With PBEsol + Landauer transport, we obtain for the interface between two C11b WSi2(110) slabs with an interlayer of 2.8 O atoms per nm² (listed in order from bottom to top, close-packed rows aligned in plane) (remark: the same calculation in r2SCAN missed its lab check on sharp joins of pure metals; an idealized interface; sensitive to the cell, as the crystal has few channels; a lower structure may exist) a specific resistance of 11.5 fΩ m², a mean electron reflection probability of 61.2 % and a Landauer conductance per area of 0.05335 ×10¹⁵ S/m². Calculations on H2S adsorbed on fluorinated bixbyite In2O3(111) with 3.4 bridging F per nm² (molecular adsorption, coverage 0.56 nm⁻²) with r2SCAN+rVV10 (remark: at best metastable, as a reacted form is lower in r2SCAN+rVV10) yield a net Bader charge on the adsorbate of 0.12 e and a vacuum level shift on adsorption of -0.23 eV. With DFT-PBEsol, we obtain for Hf0.25Zr0.75O2 in the polar orthorhombic phase (space group Pca2_1, No. 29) with uncompensated V_O on 6.25% of O sites (zero stress, one Zr24Hf8O60 SQS supercell, coherent switching, oxygen moving across the cation planes, Pbcm pathway) (remark: not checked against measurements) a switching barrier of 107.7 meV per formula unit, an energy of the reversed state relative to the start, with the dopants left in place of 11.3 meV per formula unit and a spontaneous polarization (half the charge switched along c) of 62.5 μC/cm². With DD-PBE0 on HSE06 geometries, we obtain for a hydrogen interstitial defect complexed with gallium on the silicon site in alpha-quartz silica (P3_221) (charge +1, spin 1/2, about C1 symmetry, nucleus: O with 2 Si at 1.59 to 1.64 Å, 2.53 Å from the atom with the most spin) (remark: HSE06, which gave the structure, may spread the hole too far) an isotropic ¹⁷O hyperfine coupling a of -13.3 MHz, an axial ¹⁷O hyperfine coupling b (A∥ = a + 2b) of -9.02 MHz, a quadrupole coupling eQVzz/h of ¹⁷O of -5.20 MHz and a net spin on the atom (in its Voronoi cell) of 0.045 electrons. With rev-vdW-DF2, we obtain for Al(acac)Cl adsorbed on Al/Rh-terminated RhAl(110) (acac: acetylacetonate) a shortest bond from adsorbate Al to surface Rh of 2.48 Å, a shortest bond from adsorbate Al to surface Al of 2.75 Å, a shortest bond from adsorbate C to surface Rh of 2.25 Å, a shortest bond from adsorbate O to surface Al of 1.87 Å, a longest C-C bond length within the adsorbate of 1.52 Å and a longest Al-O bond length within the adsorbate of 1.87 Å. Calculations on an O atom (of a hydroxyl; neighbours Zn at 2.04 Å (which has 4 O), In at 2.29 Å (6 O), In at 2.45 Å (6 O); H at 0.986 Å; 0.99 Å from the defect) at interstitial H (charge -1; as a hydroxyl; nearest metals Zn at 2.4 Å, Ga at 2.7 Å, In at 2.8 Å, In at 2.9 Å and Zn at 3.3 Å) in InGaZnO4 with an amorphous structure with r2SCAN ΔSCF (remark: a learned potential made the glass; metals trap two of the electrons, and in HSE06 such forms are almost never as stable as charge +1; includes a lasting rearrangement of the glass; without the cell's charged background, about 0.2 eV higher per unit of positive charge) yield a core-level O 1s binding-energy shift (relative to its element's mean in the defect-free film) of 0.80 eV. With optB88-vdW//rev-vdW-DF2, we obtain for acetylacetonate release SiClOC(CH3)(CHC(CH3)(O))* → acac* + SiCl* on mixed Ni/Si-terminated NiSi(111) (acac: acetylacetonate) (remark: not checked against measurements) a reaction energy (each species adsorbed separately) of -0.43 eV. With rev-vdW-DF2, we obtain for near-surface diffusion of atomic S into the Rh(111) slab (1.8 × 10¹⁴ S atoms/cm², migration from the most favorable site no deeper than 2.15 Å to the most favorable one 2.15–4.3 Å deep) (remark: not checked against measurements; a host atom moved far off its site; rough, as the saddle is mainly a motion of other atoms; the saddle leads to a state with a displaced host atom) a zero-point correction to the barrier of -0.02 eV and a rate prefactor (300 °C) of 6e+12 s⁻¹. Calculations on the isolated neutral C–Zr diatomic system (lowest electronic state identified) with scalar-relativistic r2SCAN yield a highest occupied orbital energy (0.125 Å apart) of -4.55 eV, a highest occupied orbital energy (0.15 Å apart) of -4.61 eV, a highest occupied orbital energy (0.2 Å apart) of -4.71 eV, a highest occupied orbital energy (0.25 Å apart) of -3.62 eV, a highest occupied orbital energy (0.3 Å apart) of -4.42 eV and a highest occupied orbital energy (0.35 Å apart) of -4.15 eV. Calculations on the gas-phase reaction SiBr3N(CH3)2 → SiBr3NCH3 + CH3 with ωB97M-V//PBE0-D3(BJ) yield a reaction enthalpy at 298 K of 363.6 kJ/mol. With ωB97M-V/SMD//B3LYP-D4 with 12 explicit outer waters and a learned potential's vibrations, we obtain for the aqueous conversion of [In(NO3)(OH)(H2O)4]⁺ (octahedral, singlet, ligand bound by 1 O) to [In(NO3)(OH)(H2O)5]⁺ (capped trigonal prismatic, singlet, ligand bound by 1 O) (balanced by liquid water; ligand, in any protonation state: nitrate) (remark: not checked against measurements; unsure by about 10 kJ/mol) a standard Gibbs energy change at 25 °C of 25.0 kJ/mol. Calculations on SiHCH2CHCH2* → CH2CHCH2* + SiH* on Ni-terminated δ-Ni2Si(100) (lattice parameters b < a < c) with harmonic transition-state theory on r2SCAN+rVV10//rev-vdW-DF2 (remark: the same calculation in rev-vdW-DF2 missed its lab check on barriers) yield a log10 of the forward rate constant in s⁻¹ (200 °C) of 6.3, a log10 of the forward rate constant in s⁻¹ (300 °C) of 7.5, a log10 of the forward rate constant in s⁻¹ (400 °C) of 8.3 and a log10 of the backward rate constant in s⁻¹ (300 °C, per site at unit coverages) of 6.6. Calculations on magnesium on the silicon site in 4H-silicon carbide (4H polytype, charge +1, spin 3/2, on the quasi-cubic site of Si, about C3v symmetry, nucleus: C with 4 Si at 1.88 to 1.90 Å, 2.91 Å from the atom with the most spin, mean of 6 alike) with DD-PBE0 on HSE06 geometries yield an isotropic ¹³C hyperfine coupling a of 3.06 MHz, an axial ¹³C hyperfine coupling b (A∥ = a + 2b) of 2.36 MHz and a net spin on the atom (in its Voronoi cell) of 0.067 electrons. Calculations on the reaction GeCl4 → GeCl3* + Cl* (opening one of the surface's Si-Si bonds) on Si(100)-(2×1) with H-Si-Si-H surface dimers (one H per dimer atom) (1.18 nm² surface unit cell, gas-phase pressure of 10 Pa) with transition-state theory on r2SCAN+rVV10 (remark: this method missed its lab check on sticking probabilities; from a constrained structure, not a true saddle; with estimated vibrations) yield a log10 of the prefactor of the reaction from the adsorbed state in s⁻¹ (250 °C) of 12.5 and a log10 of the rate constant of the reaction from the adsorbed state in s⁻¹ (250 °C) of -3.4. Calculations on the elementary step BH3* + F* → BH2* + HF* on Mo(110) with rev-vdW-DF2 yield a B-H distance in the transition state (breaking bond) of 1.82 Å, a H-F distance in the transition state (forming bond) of 1.23 Å, a magnitude of the transition state's imaginary frequency (rigid slab) of 1114 cm-1, a net Bader charge on the adsorbate in the transition state of -1.10 e and a zero-point correction to the forward barrier of -0.17 eV. With DFT-r2SCAN, we obtain for an interstitial metal atom, Ge, in a-SiN:H with hydrogen concentration of 20 at.% (q = 0, mean over supercells) (remark: not checked against measurements; the glass is a bond-switching model; a lower path may be missing; the guest binds to a flaw of the glass in some cells) a barrier to migrate 10 Å from its lowest site of 2.93 eV. Calculations on N(CH3)2 adlayer on the Hf/N-terminated HfN(100) surface (1.03 nm² of surface per periodic cell) with r2SCAN+rVV10//rev-vdW-DF2 (remark: not checked against measurements; the program warned about an electronic state) yield a mean formation energy per adsorbate (1.0 per nm², against CH4(g), NH3(g) and H2(g)) of 0.60 eV, a mean formation energy per adsorbate (1.9 per nm², against CH4(g), NH3(g) and H2(g)) of 0.55 eV, a mean formation energy per adsorbate (2.9 per nm², against CH4(g), NH3(g) and H2(g)) of 0.51 eV, a mean formation energy per adsorbate (3.9 per nm², against CH4(g), NH3(g) and H2(g)) of 0.49 eV, a mean formation energy per adsorbate (4.9 per nm², against CH4(g), NH3(g) and H2(g)) of 0.51 eV and a mean formation energy per adsorbate (5.8 per nm², against CH4(g), NH3(g) and H2(g)) of 0.82 eV. With rev-vdW-DF2, we obtain for the Langmuir–Hinshelwood step CoCl2* + Si(CH3)3* → CoCl* + SiCl(CH3)3* on Co(0001) (remark: this method missed its lab check; the saddle is only one stage's, and another may be higher; DFT didn't follow the whole path) an activation barrier from the separately adsorbed reactants of 1.49 eV. Calculations on oxygen-vacancy–nitrogen complex near the interface of an amorphous Al2O3 film on amorphous InGa3Zn2O8 (0.3 Å into the a-InGa3Zn2O8 from interface 1) with TASK (remark: one site in one model; the same calculation in HSE06 missed its lab check) yield a transition level above valence band of amorphous InGa3Zn2O8 (0/-1) of 1.39 eV. Calculations on cleavage along a (111) plane doped with Mg at Cu sites in copper (Cu) (Fm-3m) (Mg coverage 4.52 atoms nm⁻² or 1 per 4 primitive 1×1 cells, no net cell charge, cleavage through a 2.06 Å interlayer gap) with RPBE on rescaled r2SCAN geometries (remark: the same calculation in r2SCAN missed its lab check) yield a change in the relaxed work of separation per Mg atom (its segregation energy from the crystal to the new surface, negative if it embrittles) of -0.39 eV and a relative change in the relaxed work of separation (from the pure crystal's) of -11.9 %. Calculations on HCHO adsorbed on β-Si3N4(0001) with 6.0 NH2 and 6.0 NH per nm² (coverage 0.67 per nm², reacted: CH4NO (with NH2 from the surface, on Si)) with rev-vdW-DF2//r2SCAN+rVV10 (remark: not checked against measurements; other products may be lower) yield a reactive adsorption energy from the gas (negative if exothermic) of -1.16 eV. With rev-vdW-DF2, we obtain for an adlayer of CH3C on Ru(0001) (1.02 nm² cell) a work function (9.8 per nm²) of 3.59 eV, a mean Bader charge per adsorbate (9.8 per nm²) of -0.40 e, a work function (10.8 per nm²) of 3.50 eV, a mean Bader charge per adsorbate (10.8 per nm²) of -0.39 e, a work function (11.8 per nm²) of 3.36 eV and a mean Bader charge per adsorbate (11.8 per nm²) of -0.38 e. Calculations on a lithium interstitial defect in HZO (HfZrO4) (P-1) (ordered alloy, elemental reference states for all atomic chemical potentials) with rev-vdW-DF2 with HSE06 band edges (remark: a lower state may be missing; not checked against measurements) yield a formation energy with Fermi level in mid gap of -1.11 eV and a most stable charge with Fermi level in mid gap of 1 e. With r2SCAN+rVV10, we obtain for the reaction HF(g) → HF(surface, split or whole) on structurally rearranged fluorine-bearing amorphous Al2O3 that has adsorbed 5.4 HF molecules per square nanometer (simulation cell with a 1.11 nm² cross-section parallel to the surface) (remark: not checked against measurements; a rebuilt layer, which a real surface needn't reach; one patch of a glass that a learned potential made) a mean reaction energy (from zero up to this coverage) of -1.46 eV and a mean reaction energy (from 3.6 per nm² up to this coverage) of -1.41 eV. Calculations on polar Pca2₁ Hf0.5Zr0.5O2 with cation-site fractions of 6.25% Ca and 6.25% W (zero stress, one Hf14Zr14Ca2W2O64 SQS supercell, coherent switching, oxygen moving across the cation planes, Pbcm pathway) with DFT-r2SCAN (remark: the same calculation in r2SCAN+rVV10 missed its lab check; real films switch at far lower fields) yield an intrinsic coercive field from the path's steepest slope (forward) of 17.5 MV/cm and an intrinsic coercive field from the path's steepest slope (backward) of 16.7 MV/cm. With DFT-r2SCAN, we obtain for zirconium on the aluminum site in zinc-blende aluminum phosphide a Bader charge of the Zr atom (defect charge +1) of 1.89 e. With rev-vdW-DF2, we obtain for the band of the scissor of AsH2 bonded to Ge (one mode per cell) at the reacting site after the step AsH3(g) → AsH2* + H* (at two bonded surface atoms (bare Ge and bare Ge)) on otherwise H-passivated (110) surface of Ge (cell covering 1.4 square nanometres) (remark: not checked against measurements; the product may have lower forms) an infrared intensity (per cell, field normal to the surface) of 0.1 km/mol. Calculations on Pca2_1 ZrO2:(Gd,Ti) with 6.25% Gd and 3.12% Ti on the cation sublattice and 1.56% charge-compensating V_O on the O sublattice (stress-free, single Zr29Gd2TiO63 special quasirandom structure, collective polarization reversal through the nonpolar tetragonal intermediate) with DFT-r2SCAN (remark: not checked against measurements) yield a switching barrier of 19.6 meV per formula unit, an energy of the reversed state relative to the start, with the dopants left in place of 0.4 meV per formula unit and a spontaneous polarization (half the charge switched along c) of 45.2 μC/cm². Calculations on AlScAg2 (Fm-3m) with DFT-r2SCAN (remark: not checked against measurements) yield a share of the projected density of states at the Fermi level (Ag p orbitals) of 6 % and a share of the projected density of states at the Fermi level (Ag d orbitals) of 9 %. Calculations on lutetium on the hafnium site complexed with carbon on the oxygen site in monoclinic hafnium oxide (charge +2, at a 3-fold site of O, C1 symmetry, local vibrational mode: the 2nd highest of 2, mainly a stretch of O-C) with HSE06 at r2SCAN's lattice (remark: its lab check passed, but had no case like this) yield a harmonic wavenumber of 958 cm-1. Calculations on the isolated neutral Ca–Ge diatomic system (lowest-energy state found, with respect to the isolated atoms) with scalar-relativistic ωB97M-V (remark: not checked against measurements) yield an interaction energy (1.1 Å apart) of 70.44 eV, an interaction energy (1.2 Å apart) of 46.50 eV, an interaction energy (1.3 Å apart) of 30.88 eV, an interaction energy (1.4 Å apart) of 20.72 eV, an interaction energy (1.5 Å apart) of 14.06 eV and an interaction energy (1.6 Å apart) of 9.622 eV. With r2SCAN on r2SCAN+rVV10 geometries, we obtain for the (10-10) 180° domain wall in wurtzite Al0.583Sc0.417N (zigzag inversion domain boundary (IDB*), single random configuration of 216 sites) (remark: not checked against measurements) a wall energy of 161 mJ/m² and a mean barrier for the wall to move one step, held flat of 237 mJ/m².